Computed values

polar orthorhombic HfO2 in Pca2_1, orthorhombic, substitutional tantalum on the hafnium site, total magnetic moment 1 μB for q = -4 and 0 μB for q = -5 by HISS (remark: an unsure charge correction; such values missed their lab check) => free-to-bound emission linewidth at 0 K (hole capture in charge state -5) 0.46 eV
beta-Si3N4 in P63/m, Pd on Si's site, net spin 1 μB at charge +1 and 2 μB at charge 0 by HISS (remark: the spin is unsure; such values missed their lab check) => PL band width W(0 K) for electron capture by the +1 state 0.48 eV